r2SCAN+rVV10 gives AgTl₂K₃Cl₆ (No. 12) a n(K 3p) per atom summed over filled states of 6.0, an occupied K 3p band center relative to the valence band maximum of -12.08 eV, a n(Tl 6s) per atom summed over filled states of 1.9, an occupied Tl 6s band center relative to the valence band maximum of -3.05 eV, a n(Tl 6p) per atom summed over filled states of 0.8 and a n(Ag 4d) per atom summed over filled states of 10.
hybrid DFT (HSE06) predicts that Co₂TiZrSb₂ (No. 6) has a calculated smallest direct gap of 1.45 eV, a calculated band gap with SOC of 1.44 eV and a calculated min. direct gap (incl. SOC) of 1.44 eV.
DFT (r2SCAN) gives Pt₂MgAgO₆ (No. 65) an electron effective mass of 3.20 m_e.
DFT (r2SCAN) gives AgRa₂O₃ (No. 71) a lightness (L*) of 47, a colour parameter a* of 2, a CIELAB b* (+ yellow, − blue) of 3 and a C* value in CIELAB color space of 4.
hybrid DFT (HSE06) predicts that Sr₂CN₂ICl (No. 8) has a calculated band gap E_g of 5.24 eV.
DFT (r2SCAN) gives Ni₃La₃Sb₄ (No. 220) a DOS at the Fermi level (SOC included) of 0.93 per eV per atom.
r2SCAN+rVV10 predicts that Pu₃I₇Cl (No. 156) has an electric field gradient V_zz at Cl of -2.30 ×10²¹ V/m², a η_Q(Cl) of 0.29, an absolute value of eQV_zz/h at the chlorine nucleus of 4.54 MHz and a position of the highest-frequency peak in the chlorine NQR spectrum of 2.30 MHz.
r2SCAN+rVV10 predicts that CoCsS₂ (No. 12) has a magnetic moment of 0.00 Bohr magnetons per atom.